Calculated properties

r2SCAN+rVV10 run on MoSi₂ (110)/HfSe₂ monolayer contact finished: unrelaxed work of separation = 0.722 J/m², spacing = 2.859 Å, work function of the contact = 4.139 eV, change of vacuum level on adding the sheet = 0.706 eV
r2SCAN+rVV10 with HSE06 band edges run on Ir (111) coating on InTaO₄ (1̄11) finished: electron barrier = 2.53 eV
r2SCAN+rVV10 with HSE06 band edges run on cubic MgSe (100)/orthorhombic antiperovskite Ba₃GeO (010) heterojunction finished: valence offset (film less substrate) = -2.27 eV, conduction offset (film less substrate) = -0.31 eV
r2SCAN+rVV10 run on P63mc CdSe(10-10) on Fdd2 Sr3P4(010) finished: work of separation = 0.88 J/m², shortest distance across = 2.51 Å, interface dipole = 1.22 eV
r2SCAN+rVV10 with HSE06 band edges run on Fm-3m Rb2S(110) on Fdd2 Sr3P4(010) finished: valence offset (film less substrate) = -1.20 eV, conduction offset (film less substrate) = 0.26 eV
r2SCAN+rVV10 run on TaN (101̄0) [P6̄m2]/InSe (0001) [P6̄m2] interface finished: shortest distance across = 3.26 Å, interface dipole = 0.02 eV
DFT-r2SCAN run on As segregated at the SiO₂/Si(111) interface on the Si site, abrupt interface model, 0.65 × 10¹⁴ atoms per square centimeter (remark: an idealized interface; this method failed its lab check) finished: segregation energy (from the interior of Si) = -0.22 eV
DFT-r2SCAN run on amorphous ZrO₂/Sb₃Cd interface (remark: a learned potential made the glass) finished: work function of the parted electrode = 4.255 eV, unrelaxed work of separation = 0.467 J/m²